At the rev-vdW-DF2 level, MoI2 on O/Mo(110) at an O precoverage of 6.2 atoms/nm² (cell cross-section 1.12 nm^2) (remark: the layer rearranges into a higher form than its reference, and a lower one may exist) shows a shortest bond from adsorbate Mo to surface Mo of 2.46 Å, a shortest bond from adsorbate I to surface Mo of 2.96 Å and a longest Mo-I bond length within the adsorbate of 2.80 Å.

According to rev-vdW-DF2, Mo((CH3)3CN)2(N(CH3)2)(NH2) adsorbed on Mo/N-terminated β-Mo2N(001) has a shortest bond from adsorbate Mo to surface Mo of 2.75 Å, a shortest bond from adsorbate N to surface Mo of 2.02 Å, a C-C bond length within the adsorbate of 1.54 Å, a longest Mo-N bond length within the adsorbate of 2.18 Å and a C-N bond length within the adsorbate of 1.47 Å.

At the rev-vdW-DF2 level, MoO(OH) adsorbed on Si-terminated hexagonal MoSi2(10-11) shows a shortest bond from adsorbate Mo to surface Mo of 2.36 Å, a shortest bond from adsorbate Mo to surface Si of 2.43 Å, a shortest bond from adsorbate O to surface Si of 1.70 Å, a shortest bond from adsorbate O to surface Mo of 2.19 Å, a longest Mo-O bond length within the adsorbate of 2.24 Å and a O-H bond length within the adsorbate of 0.98 Å.

According to rev-vdW-DF2, MoO2 adsorbate on Mo3Si(110), Si-terminated has a shortest bond from adsorbate Mo to surface Mo of 2.52 Å, a shortest bond from adsorbate Mo to surface Si of 2.57 Å, a shortest bond from adsorbate O to surface Si of 1.74 Å and a Mo-O bond length within the adsorbate of 1.90 Å.